Calculated properties

In the lab, unstrained CdS (P63mc) shows a hole mass of 0.8 m_e (300 K).
Task: estimate the PBE+D3 result for wurtzite CdS (P6$_3$mc, hexagonal) (+6.75% shear strain between [0001] and [1-100]).
Answer: directionally averaged hole effective mass (harmonic mean) 0.327 m_0, E$_{strain}$ 5.102 meV/atom and shear stress component 0.947 GPa